formula  symmetry  functional  remark  excess enthalpy over a mechanical mixture of P63mc TeAsCl and P63mc TeBiCl [meV per atom]
Te4Bi3AsCl4  Cm  rev-vdW-DF2  doubtful: it includes the strain energy of another functional's geometry  13.17
Te4BiAs3Cl4  Cm  HSE06+D3  -  7.445